DFT results

Within r²SCAN+U+rVV10, TlCaMnBr₅ (space group C2/c, #15) is found to have a size of the spin moment per manganese atom with spin-orbit interaction included of 4.43 Bohr magnetons. Within r2SCAN meta-GGA, Zr10MnBi5 (space group I422) is found to have a size of the spin moment per manganese atom with spin-orbit interaction included of 3.77 Bohr magnetons. Within r2SCAN meta-GGA, Ni₂Ir (space group Immm, #71) is found to have a size of the spin moment per nickel atom with spin-orbit interaction included of 0.81 Bohr magnetons, a size of the spin moment per iridium atom with spin-orbit interaction included of 0.73 Bohr magnetons and a net spin moment with SOC of 2.26 μB per formula unit. Within r2SCAN meta-GGA, ordered FeTe₁.₅Se₀.₅ (space group Pm, #6) is found to have a size of the spin moment per iron atom with spin-orbit interaction included of 3.16 Bohr magnetons. Within r2SCAN meta-GGA, HfZrCr4 (space group F222) is found to have a size of the spin moment per chromium atom with spin-orbit interaction included of 2.36 Bohr magnetons. Within r2SCAN meta-GGA, Mn2Ni2IrPtAl2 (space group P-4m2) is found to have a size of the spin moment per manganese atom with spin-orbit interaction included of 3.78 Bohr magnetons, a size of the spin moment per nickel atom with spin-orbit interaction included of 0.76 Bohr magnetons, a size of the spin moment per iridium atom with spin-orbit interaction included of 0.44 Bohr magnetons, a size of the spin moment per platinum atom with spin-orbit interaction included of 0.26 Bohr magnetons and a net spin moment with SOC of 9.74 μB per formula unit. Within r2SCAN meta-GGA, Mg₂Rh₃Te (space group P3̄m1, #164) is found to have a size of the spin moment per rhodium atom with spin-orbit interaction included of 0.22 Bohr magnetons and a net spin moment with SOC of 0.65 μB per formula unit. Eu₂YbWO₆ (space group C2/m, #12) was studied in r²SCAN+U, where its size of the spin moment per europium atom with spin-orbit interaction included equals 6.55 Bohr magnetons, its size of the spin moment per ytterbium atom with spin-orbit interaction included equals 0.49 Bohr magnetons, its size of the spin moment per tungsten atom with spin-orbit interaction included equals 0.47 Bohr magnetons and its net spin moment with SOC equals 14.02 μB per formula unit. Within r²SCAN+rVV10, LaVSb₃ (space group Pbcm, #57) is found to have a size of the spin moment per vanadium atom with spin-orbit interaction included of 2.05 Bohr magnetons. Na₂Tl₃RhF₉ (space group P3̄m1, #164) was studied in r2SCAN meta-GGA, where its size of the spin moment per rhodium atom with spin-orbit interaction included equals 0.45 Bohr magnetons. Within r2SCAN meta-GGA, Na₃LiU₂S₆ (space group C2/m, #12) is found to have a size of the spin moment per uranium atom with spin-orbit interaction included of 1.78 Bohr magnetons and a net spin moment with SOC of 3.76 μB per formula unit. Within r2SCAN meta-GGA, LiEu2(CN2)I3 (space group Fd-3m) is found to have a size of the spin moment per europium atom with spin-orbit interaction included of 6.77 Bohr magnetons and a net spin moment with SOC of 13.96 μB per formula unit. Within r²SCAN+U, Li4FeW3O12 (space group P2) is found to have a size of the spin moment per iron atom with spin-orbit interaction included of 3.43 Bohr magnetons and a net spin moment with SOC of 4.00 μB per formula unit. Within r2SCAN meta-GGA, Am2SnS5 (space group Pbam) is found to have a size of the spin moment per americium atom with spin-orbit interaction included of 5.75 Bohr magnetons and a net spin moment with SOC of 11.69 μB per formula unit. Within r²SCAN+U+rVV10, K5VI8 (space group Cmmm) is found to have a size of the spin moment per vanadium atom with spin-orbit interaction included of 2.05 Bohr magnetons and a net spin moment with SOC of 2.01 μB per formula unit. RbCoNpN₃ (space group P1̄, #2) was studied in r2SCAN meta-GGA, where its size of the spin moment per cobalt atom with spin-orbit interaction included equals 1.27 Bohr magnetons and its size of the spin moment per neptunium atom with spin-orbit interaction included equals 1.32 Bohr magnetons. Within r²SCAN+rVV10, Rb₃Pu₃TaSe₈ (space group R3̄m, #166) is found to have a size of the spin moment per plutonium atom with spin-orbit interaction included of 4.67 Bohr magnetons, a size of the spin moment per tantalum atom with spin-orbit interaction included of 0.57 Bohr magnetons and a net spin moment with SOC of 15.54 μB per formula unit. Within r2SCAN meta-GGA, HfCoPt₆ (space group P4/mmm, #123) is found to have a size of the spin moment per cobalt atom with spin-orbit interaction included of 2.38 Bohr magnetons, a size of the spin moment per platinum atom with spin-orbit interaction included of 0.15 Bohr magnetons and a net spin moment with SOC of 3.16 μB per formula unit. Within r²SCAN+U, Rb₂FeSbF₆ (space group I4/mmm, #139) is found to have a size of the spin moment per iron atom with spin-orbit interaction included of 3.38 Bohr magnetons and a size of the spin moment per antimony atom with spin-orbit interaction included of 0.15 Bohr magnetons. Within r2SCAN meta-GGA, K₃Ac₃NpO₈ (space group R3̄m, #166) is found to have a size of the spin moment per neptunium atom with spin-orbit interaction included of 2.47 Bohr magnetons and a net spin moment with SOC of 2.86 μB per formula unit. Within r2SCAN meta-GGA, EuBiW₂O₉ (space group Pnma, #62) is found to have a size of the spin moment per europium atom with spin-orbit interaction included of 5.90 Bohr magnetons and a net spin moment with SOC of 5.97 μB per formula unit. Within r2SCAN meta-GGA, HfFeB₃ (space group Cmcm, #63) is found to have a size of the spin moment per iron atom with spin-orbit interaction included of 2.14 Bohr magnetons. K₃CeBi₂S₆ (space group C2/m, #12) was studied in r²SCAN+rVV10, where its size of the spin moment per cerium atom with spin-orbit interaction included equals 0.99 Bohr magnetons and its net spin moment with SOC equals 0.99 μB per formula unit. Within r2SCAN meta-GGA, Ra3NpO6 (space group C2/m) is found to have a size of the spin moment per neptunium atom with spin-orbit interaction included of 0.96 Bohr magnetons.